Simulation summary

Task: estimate the vdW-DF-cx result for Co4N [Pm-3m] (spins alternating (111) planes).
Answer: magnetization M 0.00 Bohr magnetons per atom